Simulation summary

Task: estimate the SG4 result for GaIn2B6 (R-3m, rhombohedral).
Answer: K0 140 GPa